[PBE+D3(BJ)] InTe (R3m): crystallographic density Dx = 5.792 g/cc, nearest-neighbor distance averaged over all atoms = 2.815 Å, length of lattice vector a = 4.306 Å, c-axis length = 25.96 Å, Te-site bond length averaged over the 3 nearest neighbours = 2.852 Å [experiment: InTe (I4/mcm): density = 6.29 g/cm³ (298 K)]
[PW91] FePd (P-6m2, hexagonal): magnetic moment per atom = 1.64 μ_B/atom [experiment: FePd (disordered fcc, Fm-3m): saturation moment per atom = 1.5 μB (298 K, atomically disordered)]
[PBEsol] Cu2ScAlO4 (P2/m, monoclinic): static dielectric constant = 12.2
[LDA] Al2PAs (P3m1): mean atomic volume = 21.2 A^3/atom
[PBE] half-Heusler DyPtBi, -0.75% biaxial strain parallel to (001): magnetic moment per atom = 1.61 μ_B/atom
[PBE+D3(BJ)] LiAgBrI (R3m, rhombohedral): average electron effective mass = 0.26 m_e
[PET-OMat-S (machine-learned potential)] HfAg5Sn2 (Pmm2, orthorhombic), +2% biaxial strain parallel to (100): strain energy = 5.846 meV atom⁻¹, mean in-plane stress (negative in compression) = 2.259 GPa
[PBE] HfVN2 (P-6m2, hexagonal): Debye characteristic temperature from elastic data = 558.0 K
[PBEsol] C15 TiCo2 (Fd-3m): lowest zone-center optical phonon frequency (negative if imaginary) = -29.94 cm⁻¹
[PBE+D3(BJ)] W2MoReTe8 (Pm, monoclinic): length of lattice vector a = 6.295 Å, cell parameter along the b axis = 3.446 Å, c-axis length = 13.61 Å, crystallographic density Dx = 9.434 g/cc, nearest-neighbor distance averaged over all atoms = 2.718 Å, interaxial angle β in the conventional cell = 94.98 degrees
[WC] B2 LuAu (Pm-3m, cubic), +2% biaxial strain parallel to (001): average Fermi velocity = 7.089 10⁵ m/s, mean in-plane stress (negative in compression) = 2.250 GPa
[HSE06] Rb2SnBr4Cl2 (I4/mmm, tetragonal): calculated lowest direct bandgap = 2.490 eV